- Si(111) with a single chlorine atom chemisorbed on each first-layer silicon atom, etch step (*Si)3SiCl + MeOH(g) → (*Si)3Si(OCH3) + HCl(g) (MeOH replacing Cl), simulation cell of 1.15 nm²: HSE06-D3(BJ)//r2SCAN+rVV10 (remark: not checked against measurements) adsorption energy before reaction (negative if bound) -0.19 eV, reaction energy (from the separated reactants to the separated products) 0.13 eV, reaction energy (from the separated reactants to the adsorbed products, before desorption) -0.04 eV, desorption energy of the gaseous product 0.18 eV
- (101)-oriented α-cristobalite SiO<sub>2</sub> with 4.9 single surface silanol groups per square nanometer, etch step (*O)2(*S)SiF + HCl(g) → (*O)2SiClF + *SH (HCl breaking the Si-S back bond; S in place of one of the site's O neighbours), simulation cell of 1.63 nm²: HSE06-D3(BJ)//r2SCAN+rVV10 with a CCSD(T) cluster correction (remark: not checked against measurements) adsorption energy before reaction (negative if bound) -0.29 eV, reaction energy (from the separated reactants to the product) 0.67 eV